Simulation summary

ZrSi2 (zirconium disilicide) (space group Cmcm, No. 63), (001) surface plane, 5.5 Å slab | GGA-PBEsol | mean distance to the closest neighbouring atom 2.528 Å | slab thickness d between the centres of the outermost atoms 3.809 Å | shortest interatomic contact 2.374 Å
Na5Cl4Br (space group R-3m, No. 166), (11-20) surface plane, 6.0 Å slab | GGA-PBEsol | mean distance to the closest neighbouring atom 2.772 Å | slab thickness d between the centres of the outermost atoms 4.301 Å | shortest interatomic contact 2.713 Å
InS (space group P63/mmc), sheet, 1 layer | PBE+D3(BJ) | mean distance to the closest neighbouring atom 2.535 Å | distance between the outermost atomic planes 5.193 Å | a 3.871 Å
PtPdSi2 (space group Pmc21), (010) surface, 12.1 Å film | GGA-PBE | mean distance to the closest neighbouring atom 2.417 Å | slab thickness d between the centres of the outermost atoms 10.93 Å | shortest interatomic contact 2.380 Å
CoPtNi intermetallic (space group Imm2, No. 44), (010) surface plane, 3.6 Å slab | GGA-PBEsol | mean distance to the closest neighbouring atom 2.422 Å | slab thickness d between the centres of the outermost atoms 1.738 Å | shortest interatomic contact 2.386 Å
ZrTaC2 (space group R-3m), (10-10) surface, 4.6 Å film | GGA-PBEsol | mean distance to the closest neighbouring atom 2.090 Å | slab thickness d between the centres of the outermost atoms 3.550 Å | shortest interatomic contact 1.996 Å
chalcopyrite CuGaTe2 (space group I-42d), (110) surface, 4.2 Å film | r²SCAN | mean distance to the closest neighbouring atom 2.533 Å | slab thickness d between the centres of the outermost atoms 2.870 Å | shortest interatomic contact 2.511 Å
Hg2STe (space group R3m, No. 160), (11-20) surface plane, 4.3 Å slab | LDA | mean distance to the closest neighbouring atom 2.519 Å | slab thickness d between the centres of the outermost atoms 2.991 Å | shortest interatomic contact 2.442 Å